DFT results

r²SCAN+rVV10 predicts that B2 Br8 K1 Li1 in #148 has a ΔHf of -0.99 eV atom⁻¹.

r²SCAN gives PtCu6Au in P4/mmm a ΔHf of -0.11 eV atom⁻¹.

r²SCAN gives B2 O6 Zn3 in #2 an electron m* at 12° relative to [10−1] of 0.45 m_e and an effective mass of electrons in the plane perpendicular to that direction of 0.46 m_e.

r²SCAN+rVV10 gives Ce1 Se6 Tl3 U2 in #12 a mean Tl Bader volume of 31.5 Å^3, a mean Ce Bader volume of 21.6 Å^3, a mean U Bader volume of 22.7 Å^3 and a mean Se Bader volume of 34.0 Å^3.

r²SCAN+rVV10 predicts that Br5 Cs1 K2 Mg1 in #71 has a computed VBM–CBM gap of 4.53 eV.

r²SCAN predicts that Co6 Fe1 in #139 has a ΔHf of -0.06 eV atom⁻¹.

r²SCAN gives Ag1 F6 K1 Na1 in #5 a magnitude of the Na quadrupole coupling constant of 2.16 MHz, a frequency of the uppermost Na NQR line of 1.10 MHz, a Vzz(Ag) of -19.8 ×10²¹ V/m² and an electric field gradient asymmetry η at the silver nucleus of 0.02.

r²SCAN gives Ba2 Bi2 O5 in #14 an effective mass of electrons of 0.62 m_e.

r²SCAN+rVV10 predicts that Br6 Fr2 Ru1 in #225 has a magnetic moment per atom of 0.22 Bohr magnetons per atom.

r²SCAN predicts that Co1 Cr1 N2 in #160 has an average spin moment ms per Co site including the moments it induces of 2 μB and an average spin moment ms per Cr site including the moments it induces of 1.84 μB.

r²SCAN shifted to the HSE06 gap predicts that Ba2 F2 O1 Se2 V2 in #139 has a refractive index perpendicular to the c axis at 589 nm of 2.36 and an index of refraction along c at a wavelength of 589 nm of 2.16.

r²SCAN gives O6 Pd1 Y3 in #148 a G-modulus of 53.2 GPa, a tensile modulus of 142 GPa, a ν of 0.34, a density ρ of 5.50 g/cm^3, a B of 148 GPa and an elastic anisotropy index Aᵁ of 0.17.

r²SCAN gives Mn1 S5 Sr2 Y1 in #36 a bulk modulus B0 of 48 GPa.

r²SCAN predicts that ScTi4Rh5 in P4/mmm has a bulk resistivity times mean free path along the axis where the product is largest of 12.6 ×10⁻¹⁶ Ω m².

r²SCAN gives In5 La1 Rh6 in #65 a first-neighbor distance r(Rh–In) of 2.75 angstrom and a first-neighbor distance r(La–Rh) of 2.91 angstrom.

r²SCAN+U predicts that Cr1 F8 In2 in #12 has a spin splitting between the valence band edges of 4.89 eV and an absolute difference between majority- and minority-spin CBM energies of 0.17 eV.